Within PBEsol, ZrPd2P2 (P-3m1) is found to have an E$_f$ of -0.90 eV per atom. Ta4WV (P4/mmm) was studied in PET-MAD-S 1.6 (machine-learned potential), where its G$_{Hill}$ equals 53.07 GPa, its VRH-averaged elastic modulus E equals 143.2 GPa, its C$_{11}$ equals 218.0 GPa, its C$_{12}$ equals 127.4 GPa, its C$_{13}$ equals 127.9 GPa and its C$_{33}$ equals 217.2 GPa. Within MACE-MPA-0 (machine-learned potential), FeB-type HfSi (Pnma) (+0.5% biaxial strain in the (100) plane) is found to have a strain energy E$_s$ of 0.795 meV/atom and an average in-plane stress (σ$_{xx}$ + σ$_{yy}$)/2 (tensile > 0) of 1.480 GPa. TiW2Al2 (P4/mbm) was studied in HSEsol+SOC, where its density of states within about 0.2 eV of the Fermi energy equals 0.192 states/eV per atom. Within HSE06, AlIn$_3$O$_6$ (R3) (remark: doubtful) is found to have a harmonic average of the effective mass of holes over crystal directions of 1.550 m_e. InAlPSb (Pmm2) (on the lattice of InAlAsSb) was studied in HSE06, where its computed smallest valence-to-conduction band gap at the same k-point equals 0.758 eV. Within SOGGA11-X, Mg$_2$PN$_3$ (Cmc2$_1$) (+1% uniaxial strain along [001], other dimensions held) is found to have a computed smallest valence-to-conduction band gap at the same k-point of 8.021 eV. Ba$_2$TiTaO$_6$ (Fm$\bar{3}$m) was studied in r²SCAN+rVV10, where its E$_f$ equals -3.44 eV per atom.